O2(ads) → 2 O(ads) on Cp-covered Ru(0001) (1.3 Cp nm⁻²), simulation cell of 1.59 nm² in the surface plane / optB88-vdW//rev-vdW-DF2 (remark: not checked against measurements; an adsorbed state may be short-lived; it may split as it lands) / energy change of the surface reaction, each species adsorbed on its own -3.69 eV